PBEsol+DMFT at 600 K with a fixed double counting run on Fe5GaGe2 (I4/mmm, #139) finished: smaller of the magnetic-ion shares of the valence and conduction band edge states in DMFT, taken as 0 when no gap exists or a wide band sets it = 0.00 %
DFT (r2SCAN) run on MnGa (R-3m) finished: elastic shear modulus = 55 GPa, modulus of elasticity in tension = 135 GPa
DFT (r2SCAN) run on GdAlO3 perovskite(100) surface (Pnma, #62) finished: surface energy = 1.66 J/m^2
r2SCAN+rVV10 run on Ti2TaMo2 (R-3m, #166) finished: elastic shear modulus = 67 GPa, modulus of elasticity in tension = 180 GPa